Simulation summary

| compound | system | method | remark | result |
|---|---|---|---|---|
| (101) face of α-cristobalite (SiO2) bearing 4.9 single silanols (≡Si–OH) per square nanometre | reaction O-Zr(NEtMe)3* + H2O + H2O → O-Zr(NEtMe)2(OH)* + HNEtMe + H2O (co-reactant's ligand exchange; following O-H* + Zr(NEtMe)4 → O-Zr(NEtMe)3* + HNEtMe; the grafted Zr is bonded to one O and one OH of the surface), slab area 1.63 nm² per cell | r2SCAN+rVV10 | this method missed its lab check on barriers; a barrierless path may exist; other bonds change too | ΔE‡ relative to the adsorbed reactants 0.36 eV; transition-state energy relative to the separated reactants -1.01 eV; reverse activation barrier E_a,r with respect to the adsorbed products 1.11 eV; overall energy barrier including desorption (largest rise from any state to a subsequent one) 0.53 eV |
| β-Si3N4(10-10) with NH2 and NH coverages of 4.5 and 4.5 nm⁻² | etch step (*N)3Si(NH2) + HF(g) → (*N)2SiF(NH2) + *NH (HF breaking the Si-N back bond), supercell cross-section 1.32 nm² | HSE06-D3(BJ)//r2SCAN+rVV10 with a ωB97M-V cluster correction | r2SCAN+rVV10 missed its lab check on barriers; a higher saddle may lie on the way | reaction barrier measured from the adsorbed initial state 1.83 eV; transition-state energy relative to the separated reactants 0.99 eV; reverse activation energy 1.44 eV |